Formula	Space group	System	Functional	Remark	Ionization energy [eV]
Ca2MgO3	P-3m1, #164	(11-20) face, 6.5 Å film	DFT-PBEsol	-	4.0
Bi2Si2O7	C2/m, #12	(110) face, 5.6 Å film	DFT-HSE06	-	7.1
RbLi2F3	I4/mmm, #139	(100) face, 7.7 Å film	MS-B86bl	-	6.7
Pt3TeS4Se	R3, #146	2D sheet, 2 layers	rMS-RPBEl	doubtful	4.5
MgBiS2Br	C2/m	(100) surface, 12.6 Å film	DFT-PBEsol	-	5.2
double perovskite barium holmium niobate	-	(110) face, 11.9 Å film	DFT-HSE06	-	6.0
CsInBiH	P3m1	(11-20) surface, 9.5 Å film	DFT-HSE06	-	3.9
GeAsSe	-	sheet	DFT-PBEsol	-	4.7
ordered Ga0.25Al0.75P0.5As0.5	P3m1, #156	(11-20) face, 9.8 Å film	HISS	-	6.1
fluorite neptunium dioxide	-	(110) face, 9.4 Å film	DFT-r2SCAN	-	3.2
MgS2C2O6F6	R-3	sheet, 2 layers	TASK	-	8.6
ordered Cd0.8Hg0.2S0.4Se0.6	R3m, #160	(11-20) face, 6.4 Å film	TASK	-	5.8